Simulation summary

r2SCAN meta-GGA run on amorphous InGaZnO4 (a-InGaZnO4), Zn atom (bonded to 4 O; 3.75 Å from the defect) at an O vacancy (charge +2; the missing O was bonded to 1 In and 2 Zn; nearest metals Zn at 2.0 Å, In at 2.2 Å, Zn at 2.4 Å, Ga at 2.7 Å and Ga at 2.7 Å) (remark: such values missed their lab check; a learned potential made the glass; the sign means little, as η is near 1) finished: quadrupole coupling C_Q of ⁶⁷Zn = 16.1 MHz, field-gradient asymmetry η = 0.96
r2SCAN meta-GGA run on amorphous indium zinc oxide with an atomic In:Zn ratio of 1:2, Zn atom (bonded to 4 O; 3.52 Å from the defect) at interstitial H (charge -1; as H on metal; nearest metals Zn at 1.6 Å, In at 1.8 Å, Zn at 2.4 Å, Zn at 2.9 Å and Zn at 3.1 Å) (remark: such values missed their lab check; a learned potential made the glass; usually not the lowest form at this charge) finished: quadrupole coupling C_Q of ⁶⁷Zn = 23.1 MHz, field-gradient asymmetry η = 0.62
r2SCAN meta-GGA run on amorphous In-Zn oxide (In:Zn = 1:5), Zn atom (bonded to 4 O; 3.76 Å from the defect) at an O vacancy (charge 0; the missing O was bonded to 1 In and 3 Zn; nearest metals In at 2.1 Å, Zn at 2.2 Å, Zn at 2.5 Å, Zn at 2.7 Å and Zn at 3.1 Å) (remark: such values missed their lab check; a learned potential made the glass; it may ionize in a larger cell) finished: quadrupole coupling C_Q of ⁶⁷Zn = -18.1 MHz, field-gradient asymmetry η = 0.73
r2SCAN meta-GGA run on amorphous gallium zinc oxide with an atomic Ga:Zn ratio of 1:5, Zn atom (bonded to 4 O; 2.98 Å from the defect) at interstitial H (charge -1; as a hydroxyl; nearest metals Zn at 2.4 Å, Zn at 2.5 Å, Zn at 2.6 Å, Zn at 2.6 Å and Zn at 2.8 Å) (remark: such values missed their lab check; a learned potential made the glass; it may ionize in a larger cell; metals trap two of the electrons, and in HSE06 such forms are almost never as stable as charge +1; includes a lasting rearrangement of the glass) finished: quadrupole coupling C_Q of ⁶⁷Zn = 20.2 MHz, field-gradient asymmetry η = 0.13
r2SCAN meta-GGA run on amorphous gallium zinc oxide with an atomic Ga:Zn ratio of 2:1, Zn atom (bonded to 4 O; 3.29 Å from the defect) at interstitial H (charge -1; as a hydroxyl; nearest metals Zn at 2.2 Å, Zn at 2.5 Å, Ga at 2.5 Å, Ga at 2.7 Å and Ga at 2.7 Å) (remark: such values missed their lab check; a learned potential made the glass; the structure isn't a minimum in HSE06; metals trap two of the electrons; includes a lasting rearrangement of the glass) finished: quadrupole coupling C_Q of ⁶⁷Zn = 20.3 MHz, field-gradient asymmetry η = 0.56
HSE06 on r2SCAN geometries run on amorphous gallium zinc oxide with an atomic Ga:Zn ratio of 1:2, Zn atom (bonded to 4 O; 3.65 Å from the defect) at interstitial H (charge -1; as H on metal; nearest metals Zn at 1.7 Å, Zn at 1.8 Å, Zn at 1.9 Å, Zn at 2.6 Å and Zn at 3.3 Å) (remark: such values missed their lab check; a learned potential made the glass; usually not the lowest form at this charge) finished: quadrupole coupling C_Q of ⁶⁷Zn = 24.1 MHz
r2SCAN meta-GGA run on amorphous indium zinc oxide with an atomic In:Zn ratio of 5:1, Zn atom (bonded to 4 O; 2.70 Å from the defect) at an O vacancy holding one H (charge +1; as H on metal; the missing O was bonded to 2 In and 2 Zn; nearest metals Zn at 1.9 Å, In at 2.2 Å, In at 2.3 Å, Zn at 2.7 Å and In at 3.8 Å) (remark: such values missed their lab check; a learned potential made the glass) finished: quadrupole coupling C_Q of ⁶⁷Zn = 35.5 MHz, field-gradient asymmetry η = 0.88
LAK on r2SCAN geometries run on amorphous indium zinc oxide with an atomic In:Zn ratio of 2:1, Zn atom (bonded to 4 O; 2.67 Å from the defect) at an O vacancy holding one H (charge +1; as H on metal; the missing O was bonded to 3 In and 1 Zn; nearest metals In at 2.1 Å, In at 2.2 Å, In at 2.5 Å, Zn at 2.7 Å and In at 3.6 Å) (remark: such values missed their lab check; a learned potential made the glass; includes a lasting rearrangement of the glass) finished: quadrupole coupling C_Q of ⁶⁷Zn = 35.5 MHz
r2SCAN meta-GGA run on amorphous In-Ga-Zn-O (In:Ga:Zn = 1:3:6), Zn atom (bonded to 4 O; 3.60 Å from the defect) at interstitial H (charge -1; as H on metal; nearest metals Zn at 1.6 Å, Zn at 1.9 Å, Zn at 2.7 Å, Ga at 2.9 Å and Zn at 3.3 Å) (remark: such values missed their lab check; a learned potential made the glass; usually not the lowest form at this charge; includes a lasting rearrangement of the glass) finished: quadrupole coupling C_Q of ⁶⁷Zn = 27.4 MHz, field-gradient asymmetry η = 0.36
HSE06 on r2SCAN geometries run on amorphous indium zinc oxide with an atomic In:Zn ratio of 1:3, Zn atom (with a share of the trapped electrons; neighbours O at 1.97, 2.04 and 2.36 Å; nearest metal Zn at 2.51 Å; 1.59 Å from the defect) at an O vacancy with one H 2.2 Å away (charge -1; as H on metal; the missing O was bonded to 1 In and 3 Zn; the metals nearest to the vacant site are Zn at 1.6 Å, In at 1.9 Å, Zn at 2.1 Å, Zn at 2.2 Å and Zn at 3.2 Å) (remark: such values missed their lab check; a learned potential made the glass; the structure isn't a minimum in HSE06; it may ionize in a larger cell; metals trap two of the electrons, and in HSE06 such forms are almost never as stable as charge +1) finished: quadrupole coupling C_Q of ⁶⁷Zn = 26.8 MHz, field-gradient asymmetry η = 0.67
HSE06 on r2SCAN geometries run on amorphous gallium zinc oxide with an atomic Ga:Zn ratio of 1:1, Zn atom (bonded to 4 O; 3.99 Å from the defect) at an O vacancy (charge 0; the missing O was bonded to 2 Ga and 1 Zn; nearest metals Ga at 1.6 Å, Zn at 1.7 Å, Ga at 2.8 Å, Zn at 3.0 Å and Ga at 3.2 Å) (remark: such values missed their lab check; a learned potential made the glass) finished: quadrupole coupling C_Q of ⁶⁷Zn = 35.5 MHz
HSE06 on r2SCAN geometries run on amorphous In-Ga-Zn oxide (In:Ga:Zn = 2:1:3), Zn atom (bonded to 4 O; 3.33 Å from the defect) at an O vacancy (charge 0; the missing O was bonded to 1 In and 2 Zn; nearest metals Zn at 1.2 Å, In at 1.8 Å, Zn at 2.5 Å, Zn at 3.3 Å and Zn at 3.3 Å) (remark: such values missed their lab check; a learned potential made the glass) finished: quadrupole coupling C_Q of ⁶⁷Zn = -29.1 MHz